First-principles data

Task: estimate the r2SCAN+rVV10 result for TiMnIrSn in F-43m.
Answer: electron effective mass 0.67 m_e

Q: What does vdW-DF-cx give for CaTlI3 in P2_1/m?
A: The electron effective mass is 0.67 m_e.

Task: estimate the r2SCAN+D3(BJ) result for Zn6SiGe2O12 in P1.
Answer: electron effective mass 0.33 m_e

Task: estimate the EV93 result for SnSe in P2_1/m.
Answer: electron effective mass 0.20 m_e

Q: What does DFT (PBEsol) give for ordered In0.25Al0.75As0.5Sb0.5 in Cm?
A: The electron effective mass is 0.10 m_e.

Task: estimate the DFT-LDA result for Sr3BeN2O in P4/mmm.
Answer: electron effective mass 0.29 m_e

Task: estimate the DFT-LDA result for K2Na2OBr2 in I4/mmm.
Answer: electron effective mass 0.33 m_e

Q: What does PBEsol+D3(BJ) give for ordered Al1.5Ga2.5C3 in Pm?
A: The electron effective mass is 0.24 m_e.

Task: estimate the mBEEF result for Mo2OsTe4 in P-1.
Answer: electron effective mass 0.74 m_e

Task: estimate the HSE06 hybrid DFT result for RbKSe5 in Cm.
Answer: electron effective mass 0.65 m_e

Q: What does DFT (PBEsol) give for CaAgAsO4 in I-4?
A: The electron effective mass is 0.49 m_e.

Q: What does r2SCAN+D3(BJ) give for Bi3Sb3Se4S2Te3 in P1?
A: The electron effective mass is 0.15 m_e.

Task: estimate the MS1 result for Y2ScIn3Se6 in C2/m (remark: doubtful).
Answer: electron effective mass 1.32 m_e